Computed values

Interstitial H in BN (F-43m) (neutral, 1 unpaired electron) was studied in HSE06 (remark: from a small supercell, whose images affect the defect strongly), where its distance between H and its nearest N neighbour equals 1.05 Å, its k_stretch(H–N) for the nearest N equals 18.4 eV/Å², its distance between H and its nearest B neighbour equals 1.30 Å, its k_stretch(H–B) for the nearest B equals -2.7 eV/Å², its 2nd to 4th shortest H–B interatomic distance equals 2.00 Å and its H–B stretching force constant for the 2nd to 4th nearest B atoms equals 3.9 eV/Å². H at an interstitial site in wurtzite InN (q = +1) was studied in r²SCAN, where its distance between H and its nearest N neighbour equals 1.03 Å, its interatomic separation r(H-In) for the 2 In atoms closest to H equals 2.27 Å, its interatomic distance r(H–In) to the 3rd closest In atom equals 2.29 Å and its H–N distance (2nd to 3rd nearest N atoms) equals 2.63 Å.